First-principles data

Formula	Theory	Interface energy per unit area [J m⁻²]
CdSe(10-10) contacted by ZrSi	DFT-r2SCAN	0.16